First-principles data

Crystal; Symmetry; Case; Theory; Remark; Result
reaction Al(acac)* → Al* + acac* on Al/Ni-terminated NiAl(110); -; acac: acetylacetonate; RPBE//rev-vdW-DF2; -; activation barrier from the adsorbed reactant 2.16 eV
SiCl(ads) + H(ads) → HCl(ads) + Si(ads) on Ni/Si-terminated NiSi(111); -; -; harmonic transition-state theory on optB88-vdW//rev-vdW-DF2; the same calculation in rev-vdW-DF2 missed its lab check on barriers; "log10 of the forward rate constant in s⁻¹ (200 °C, per site at unit coverages) -5.1; log10 of the forward rate constant in s⁻¹ (300 °C, per site at unit coverages) -1.9; log10 of the forward rate constant in s⁻¹ (400 °C, per site at unit coverages) 0.3; log10 of the backward rate constant in s⁻¹ (300 °C, per site at unit coverages) 10.4"
F in place of one Rh atom 4.5 Å below the stepped Rh(211) surface; -; -; r2SCAN+rVV10 on rescaled rev-vdW-DF2 geometries; "the same calculation in rev-vdW-DF2 missed its lab check on pure metals; the slab may have a lower magnetic state"; substitution energy (F taken from gaseous HF minus ½ H2, Rh returned to solid Rh) 3.54 eV
aqueous conversion of [BiCl(H2O)7]²⁺ (dodecahedral, singlet) to [BiCl(H2O)6]²⁺ (pentagonal bipyramidal, singlet); -; balanced by liquid water; r2SCAN-D4/SMD//B3LYP-D4 with no outer waters; not checked against measurements; standard Gibbs energy change at 25 °C 14.0 kJ/mol
Ba3Ge5; Cmcm; r2SCAN structure, axes b < a < c; PBEsol + Boltzmann transport with a constant relaxation time; "the same calculation in r2SCAN missed its lab check on Hall coefficients for a constant mean free path; a component's sign depends on the scattering that is assumed"; "ordinary weak-field Hall coefficient at 295 K (negative if electron-like) (field along a) 10.3 ×10⁻¹⁰ m³/C; ordinary weak-field Hall coefficient at 295 K (negative if electron-like) (field along b) 9.53 ×10⁻¹⁰ m³/C; ordinary weak-field Hall coefficient at 295 K (negative if electron-like) (field along c) 3.49 ×10⁻¹⁰ m³/C; ordinary weak-field Hall coefficient at 295 K (negative if electron-like) (averaged over directions) 7.77 ×10⁻¹⁰ m³/C"
polar o-phase (Pca21) HfO2 (111) film with 5 layers of metal ions and vacuum on both sides; -; polar axis c, at -1.5% biaxial strain, with 1 × (OH⁻ added on the positive face and H⁺ added on the negative face) per 44 Å² cell; r2SCAN+rVV10; not checked against measurements; "change from the bulk in the spacing between cation layers 1 and 2 (counted from the polarization's positive face) 0.2 %; change from the bulk in the spacing between cation layers 2 and 3 (counted from the polarization's positive face) -0.2 %; change from the bulk in the spacing between cation layers 3 and 4 (counted from the polarization's positive face) 0.2 %; change from the bulk in the spacing between cation layers 4 and 5 (counted from the polarization's positive face) -0.3 %"
Mg(EtCp)2 adsorbed on α-cristobalite SiO2(101) with 4.9 single silanols per nm²; -; coverage 0.61 per nm², intact; HSE06-D3//r2SCAN+rVV10; the same calculation in r2SCAN+rVV10 missed its lab check; adsorption energy (negative if bound) -0.99 eV
vitreous GeS2; -; reaction Ge-S + HF → Ge-F + H-S of one molecule with one Ge-S bond, at one 2.25 Å bond picked for a low transition state, with the attacked Ge bonded to 4 S, and the leaving S to 2 Ge at an angle of 104° to the bond; PBE0-D3(BJ) on r2SCAN+rVV10 geometries; a learned potential made the glass; "calculated gap of the cell at Γ (before the molecule comes) 2.79 eV; calculated gap of the cell at Γ (with the molecule beside it, before it reacts) 2.23 eV; calculated gap of the cell at Γ (in the product) 3.01 eV"
InGaZnO4; P2/m; defect pair of a tin atom occupying a gallium lattice site and a native oxygen interstitial (Sn_Ga–O_i), Ga and Zn ordered in rows, charge 0, spin 1/2, about C1 symmetry, nucleus: O with 2 Zn at 1.98 Å, 1 O at 2.14 Å, 1 Ga at 2.21 Å and 1 Sn at 2.21 Å, part of the defect, 2.14 Å from the atom with the most spin; r2SCAN on HSE06 geometries; "this charge is never the stable one; in a test radical the isotropic part was over 25% off the all-electron value"; "isotropic ¹⁷O hyperfine coupling a -83.8 MHz; axial ¹⁷O hyperfine coupling b (A∥ = a + 2b) -61.4 MHz"
isolated Nb⁰–Rh⁰ atom pair; -; lowest electronic state found, relative to the separate atoms; scalar-relativistic LDA; not checked against measurements; "interaction energy (0.7 Å apart) 890.8 eV; interaction energy (0.8 Å apart) 522.4 eV; interaction energy (0.9 Å apart) 303.8 eV; interaction energy (1 Å apart) 178.3 eV; interaction energy (1.1 Å apart) 105.3 eV; interaction energy (1.2 Å apart) 61.17 eV"
gas-phase reaction W(NMe2)6 → W(NMe2)5 + NMe2; -; -; a collision-limit estimate on ωB97M(2)//PBE0-D3(BJ); not checked against measurements; "log10 of an upper bound on the high-pressure rate constant in s⁻¹ (200 °C) -6.9; log10 of an upper bound on the high-pressure rate constant in s⁻¹ (300 °C) -1.9; log10 of an upper bound on the high-pressure rate constant in s⁻¹ (400 °C) 1.6"
amorphous In-Zn oxide (In:Zn = 1:1); -; mean spectrum of 8 random O atoms, defect-free, quenched sample 1, 1 eV broadening, energy scale calibrated to ZnO's measured peak; r2SCAN with a full core hole; "not checked against measurements; a learned potential made the glass"; "peak cross-section of the O K-edge absorption (1st of 2 peaks) 0.85 Mb; peak cross-section of the O K-edge absorption (2nd of 2 peaks) 0.74 Mb"
diamond cubic Si; Fd-3m; interstitial Ge, net spin 1 μB at charge +1 and 0 μB at charge 0, in a metastable form at charge 0; HSE06; one charge is never the lowest (negative U); "mass-weighted displacement ΔQ between the charge states (+1/0) 5.05 amu^½ Å; largest displacement of an atom between the charge states (+1/0) 0.57 Å"
TiN(111) + 1 ML O (next-layer N sites) + 1/3 ML H (on O); -; "MoCl5 adsorbed on a full inhibitor layer of trimethoxy(propyl)silane (bound by Si(nPr)(OMe)3 + H* → SiC5H13O2* + CH4O; 1.8 per nm²), 1.62 nm² cell"; r2SCAN+rVV10; the adsorbed precursor is ionized, so this holds only at about one per cell; "shortest distance from the molecule's Cl to an inhibitor's H 2.57 Å; height of the precursor's Mo above the undisturbed layer's top heavy atom -0.6 Å; net Bader charge of the adsorbed molecule -0.85 e"
Cu(111) (clean surface); -; "reaction [C3H7Cl2Si]* + HfCp(NMe2)3 → NMe2* + [C3H7Cl2Si]Hf(C5H5)(NMe2)2* (HfCp(NMe2)3 = (cyclopentadienyl)tris(dimethylamido)hafnium) at a full inhibitor layer of trichloro(propyl)silane (bound by Si(nPr)Cl3 → SiC3H7Cl2* + Cl*; 2.0 per nm²), 1.48 nm² cell"; r2SCAN+rVV10; an unconfirmed saddle; "Bader charge of the reacting Cu atom at the transition state 0.22 e; Bader charge of the reacting Cl atom at the transition state -0.76 e; Bader charge of the reacting Hf atom at the transition state 2.30 e; Bader charge of the reacting N atom at the transition state -1.08 e"
gaseous SiFI3; -; name: fluorotriiodosilane; ωB97M-V//ωB97X-D3(BJ); -; "I 5p share of the extra electron's orbital in the relaxed anion 54 %; Si 3s share of the extra electron's orbital in the relaxed anion 28 %; Si 3p share of the extra electron's orbital in the relaxed anion 12 %; root-mean-square radius of the extra electron's orbital in the relaxed anion 2.7 Å"